DFT results

| crystal | space group | system | method | remark | result |
|---|---|---|---|---|---|
| Ta | Im-3m | Cr on Ta's site at the coherent twin boundary on (112), after sliding sideways from the ideal structure | r²SCAN | - | Bader charge of Cr (on the site nearest the fault plane) -0.02 e; distance from Cr to its nearest atom (on the site nearest the fault plane) 2.786 Å; Bader charge of Cr (far from the fault) -0.07 e; distance from Cr to its nearest atom (far from the fault) 2.828 Å; relaxation volume (far from the fault) -4.2 Å³ |
| interstitial Cr in amorphous InGaZnO4 | - | charge state +3, ground-state site in each structural model, averaged over models | r²SCAN | a learned potential made the glass | Bader charge of Cr 1.85 e; net spin moment 3 μB |
| HfN | Fm-3m | Cr migration by the interstitial mechanism | r²SCAN | - | Bader charge of Cr (in the lowest state) 0.46 e; magnetic moment of Cr (in the lowest state) 0 μB; relaxation volume (in the lowest state) 18.5 Å³; shortest Cr-N distance (in the lowest state) 1.94 Å; shortest Cr-Hf distance (in the lowest state) 2.09 Å |
| AlIr | Pm-3m | vacancy-mediated Cr diffusion, substituting for Al, as a complex with a vacant Al site | r²SCAN | - | Bader charge of Cr (in the lowest state) 1.05 e; magnetic moment of Cr (in the lowest state) 2.88 μB; relaxation volume (in the lowest state) -6.1 Å³; shortest Cr-Ir distance (in the lowest state) 2.59 Å; shortest Cr-Al distance (in the lowest state) 2.96 Å |